Simulation summary

O at the Σ11 (113)[1-10] symmetric tilt grain boundary of fcc Al, 1 solute atom per 0.93 nm²
functional: DFT (PBEsol)
remark: the same calculation in r2SCAN missed its lab check
segregation energy from interstitial solution in bulk aluminum to the energetically most favourable site (negative if bound): -0.09 eV